Calculated properties

- tetragonal (P42/nmc) ZrO2 with Sn on 6.25% of the cation sites, clamped to the polar phase's (111) plane at +2% biaxial strain, in its own lowest orientation, one quasi-random Zr30Sn2O64 cell: r2SCAN+rVV10 (remark: this method missed its lab check; the tetragonal cell is distorted, and is tetragonal only on average) mean static dielectric constant at fixed strain 50.9, zero-frequency out-of-plane permittivity, strain-clamped, with the fourfold axis roughly 55° from the film normal 30.3, smallest principal component of the clamped static dielectric tensor 17.9, middle principal static relative permittivity at fixed strain 39.2, maximum principal value of the clamped static dielectric tensor (constant strain) 95.7
- monoclinic (P21/c) ZrO2 with Ba on 6.25% of the cation sites and Nb on 12.5% of the cation sites, stress-free, one quasi-random Zr26Nb4Ba2O64 cell: r2SCAN+rVV10 mean static dielectric constant at fixed strain 24.0, smallest principal component of the clamped static dielectric tensor 18.4, middle principal static relative permittivity at fixed strain 26.0, maximum principal value of the clamped static dielectric tensor (constant strain) 27.7